Computed values

[DFT-r2SCAN] Sb2Se7Si in #4: formation energy from the elements = -0.29 eV per atom
[r²SCAN+rVV10] CoS in #186: maximum magnetic moment on an individual atom = 2.15 μB, Js = 0.00 T, energetic preference for ferromagnetism over the lowest-lying alternative ordering = -209 meV per magnetic atom
[r²SCAN+rVV10] AlSb3Sn3 in #156: V/N = 29.1 Å³/atom
[DFT-r2SCAN] CaCoTe4Zn2 in #156: formation energy from the elements = -0.74 eV per atom
[vdW-DF-cx] INTh in #129: magnetic moment = 0.00 Bohr magnetons per atom
[DFT-r2SCAN] Ge2Mn2Ni3 in #115: magnetic moment = 1.16 Bohr magnetons per atom
[DFT-r2SCAN] LiPaUO6 in P321: ε∞ (r2SCAN) = 5.30
[DFT-r2SCAN] CoSi in Pnma, (111) surface: surface energy per unit area = 2.40 J m-2
[PBEsol with spin-orbit coupling in second variation] FeGaIr in #62: orbital moment mL of the most magnetic atom calculated with PBEsol = 0.088 μB
[DFT-r2SCAN] LaN3Yb2 in #166: formation energy from the elements = -1.51 eV per atom
[r²SCAN+U] MgMn2MoO6 in #146: maximum magnetic moment on an individual atom = 4.06 μB, energetic preference for ferromagnetism over the lowest-lying alternative ordering = -31.9 meV per magnetic atom
[PBEsol+DMFT at 600 K with a fixed double counting] NaCaNi2Ti8N12 in C2/m: percentage of magnetic-ion-derived states at the poorer edge of the DMFT gap Eg, reported as 0 if Eg is zero or set by a wide band = 0.00 %
[DFT-r2SCAN] AlHgSc in #216, (211) face (remark: may be polar): surface energy per unit area = 1.38 J m-2
[DFT-r2SCAN] Zr3Mo2Co2Si2 in P21: maximum magnetic moment on an individual atom = 1.28 μB, Js = 0.00 T, absolute DOS spin polarization at EF = 0.00 %
[r²SCAN+U] CuTi2MoO6 in R3: magnetic moment = 0.00 Bohr magnetons per atom
[r²SCAN+rVV10] BaSe in #71: formation energy from the elements = -2.25 eV per atom; vs lab value: BaSe (Fm-3m): formation enthalpy = -89 kcal/mol (298.15 K)
[DFT-r2SCAN] Al4Be15O21 in #8, (021) face (remark: may be polar): surface energy per unit area = 1.84 J m-2
[r²SCAN+U] NiCr2ZrO6 in Pna21: computed energy band gap = 2.59 eV
[DFT-HSE06] Ag6Au2Te3S in C2: computed energy band gap = 0.64 eV
[r²SCANh] Sb2Sr in #11: magnetic moment = 0.00 Bohr magnetons per atom
[DFT-r2SCAN] Ba5C2CuO2 in #10 (remark: the magnetic order is undecided): magnetic moment = 0.00 Bohr magnetons per atom
[r²SCAN+U] MnO in #187: E(trial's own order) − E(lowest order found, collinear or not) = 4.8 meV per magnetic atom, energy gain of noncollinear order at fixed geometry = 11.5 meV per magnetic atom, angle between the nearest non-collinear spins = 120 degrees, energy gain of noncollinear order over the lowest collinear state = 4.8 meV per magnetic atom, energy gain of noncoplanar order over the lowest coplanar or collinear state = 0.0 meV per magnetic atom, EFM − E_min (minimum over collinear and non-collinear orders) = 135 meV per magnetic atom
[DFT-r2SCAN] orthorhombic AgAlO2, (100) face: surface energy per unit area = 1.28 J m-2
[DFT-r2SCAN] In3N in #193: magnetic moment = 0.00 Bohr magnetons per atom